HSE06 gives FeRu2Al (R-3m) a N(E) within ~0.4 eV of E_F of 0.411 states/eV per atom, an ω_max(Γ) of the simulation cell of 344.2 cm⁻¹ and a largest atomic spin magnetic moment of 3.507 μ_B.

PBEsol+D3 gives RbF₂ (#139) (remark: doubtful: the average over energy may be far from the value at the Fermi level itself, and can even change the other way) a N(E) within ~0.4 eV of E_F of 0.874 states/eV per atom.

MS-PBEl gives LaNiO₃ (#74) a N(E) within ~0.4 eV of E_F of 0.262 states/eV per atom.

r2SCAN gives Ti₈Mo₂NiPt (#139) ((100)-plane biaxial strain: -0.75%) a N(E) within ~0.4 eV of E_F of 1.248 states/eV per atom, a strain energy per atom of 1.174 meV atom⁻¹ and an average of the two in-plane principal stresses (tension taken as positive) of -1.486 GPa.